Simulation summary

When FePtLiNi (Pmmm) is calculated with DFT-PBE, the density of states within about 0.2 eV of the Fermi energy is 0.711 states/eV per atom, the average Fermi velocity is 3.459 10⁵ m/s, the spin polarization ratio near the Fermi energy is -61.67 % and the highest spin moment of any atom is 3.012 Bohr magnetons.